{"formula": "bare m-HfO₂(001) + 2.8 HF(ads)/nm² in a rearranged geometry", "case": "reaction HF(g) → HF(surface, split or whole), simulation cell with a 1.05 nm² cross-section parallel to the surface", "xc": "RPBE//r2SCAN+rVV10", "remark": "not checked against measurements; a rebuilt layer, which a real surface needn't reach", "mean reaction energy between zero coverage and this coverage [eV]": -1.69, "avg. reaction energy, initial coverage 0.9 nm⁻², final coverage as stated [eV]": -1.41}
{"formula": "zinc-blende Si₀.₅Ge₀.₅", "case": "H interstitial next to a Si vacancy (Hᵢ–V_Si), an ordered alloy, charge 0, spin 1/2, about Cs symmetry, nucleus: Si with 4 Ge at 2.40 to 2.41 Å, 2.4 Å from the atom with the most spin, mean of 2 alike", "xc": "r2SCAN on HSE06 geometries", "net spin within the atom's Voronoi cell [electrons]": 0.038}
{"formula": "α-cristobalite SiO2(101) with 4.9 single silanols per nm²", "case": "reaction La-O-H* + HfCl4 → La-O-HfCl3* + HCl (next cycle's ligand exchange; following O-H* + LaCp3 → O-La(C5H5)2* + CpH and then O-La(C5H5)2* + H2O → O-La(C5H5)(OH)* + CpH and then O-La(C5H5)(OH)* + H2O → O-La(OH)2* + CpH; the grafted La is bonded to two O and two OH of the surface), 1.63 nm² cell", "xc": "r2SCAN+rVV10", "remark": "the reference surface relaxed to a lower form", "ΔZPE_ads before reaction [eV]": 0.06}
{"formula": "diamond-cubic Ge", "sg": "Fd3̄m, cubic", "case": "substitutional Ca impurity (CaGe), q = -2, Ca relaxed off-site to a vacancy–interstitial-like geometry, no electron–phonon scattering, defect density 1e20 cm⁻³", "xc": "HSE06 (partly with r2SCAN force constants) + T-matrix and Boltzmann transport", "remark": "the same calculation in r2SCAN missed its lab check on dopants that give free carriers; from a small supercell, whose images affect the defect strongly", "phonon thermal conductivity at 300 K with mean free paths limited to 20 nm by boundary scattering [W/(m·K)]": 5.48, "phonon thermal conductivity at 300 K with mean free paths limited to 100 nm by boundary scattering [W/(m·K)]": 8.94, "phonon thermal conductivity at 300 K with mean free paths limited to 1000 nm by boundary scattering [W/(m·K)]": 13.4}